Simulation summary

According to r2SCAN meta-GGA, a (110)-oriented film of Au8Sb (approximately 13 Å thick, with Cu on the outermost Au sites) has a workfunction of 4.3 eV.
At the HSE06 hybrid DFT level, the (110) facet of MnFe2Ga (space group Fm-3m) (thickness t = 7.9 Å) (remark: not the ground state; doubtful) shows a workfunction of 4.6 eV.
According to HSE06 hybrid DFT, the (10-11) surface of ScPd3Au3 (space group R-3) (11.8 Å film) has a workfunction of 4.6 eV.
At the MVS level, the (110) facet of Ba3Pd2Zn4 (space group C2/m) (thickness t = 8.3 Å) shows a workfunction of 2.7 eV.
At the MS2 level, the (101) facet of InTe (space group I4/mcm) (thickness t = 10.8 Å) shows a workfunction of 4.2 eV.
According to DFT (PBEsol), the (101) surface of Pt4Pd5Ge4 (space group I4/m) (11.1 Å film) has a workfunction of 5.0 eV.
At the DFT (PBEsol) level, the (010) facet of NiV2S4 (space group C2/m) (thickness t = 7.9 Å) shows a workfunction of 5.1 eV.
At the r2SCAN meta-GGA level, the (110) facet of PtGaAl4 (space group I41/amd) (thickness t = 10.5 Å) shows a workfunction of 4.6 eV.
At the DFT (PBEsol) level, the (110) facet of IrRh4Al5 (space group P4/mmm) (thickness t = 8.4 Å) shows a workfunction of 5.0 eV.
At the DFT (PBEsol) level, the (001) facet of HfTa4C5 (space group I4/m) (thickness t = 4.5 Å) shows a workfunction of 3.3 eV.
At the DFT-LDA level, an Al_Sn center in a sheet of ZrSnS2Se2 (in-plane strain ε_xx = ε_yy = -0.5%, 25% Al) (remark: doubtful) shows a workfunction of 6.5 eV.
At the HSE06 hybrid DFT level, the (001) facet of RuCuO4 (space group P21/c) (thickness t = 10.3 Å) shows a workfunction of 6.2 eV.
At the r2SCAN+SOC level, the (110) surface of In3Se4 (space group C2/m) (3.8 Å film) (remark: doubtful: a missing or small moment may come from starting with too little spin, or none) shows a workfunction of 4.9 eV.
According to rev-vdW-DF2, a (110) film of ScAg8Zn2 (about 8 Å thick (on the ordered crystal's own axes), with Cu for the outermost Ag) has a workfunction of 4.6 eV.
According to rMS-RPBEl, the (110) facet of Au2GaSb (space group I-42d) (thickness t = 11.2 Å) (remark: doubtful: the cells may differ in a second way, such as a distortion that only some of them made, so their differences needn't come from the stated change) has a workfunction of 4.5 eV.
According to r2SCAN meta-GGA, a two-dimensional structure of GaSF (space group R3m) (3L) (remark: doubtful) has a workfunction of 2.9 eV.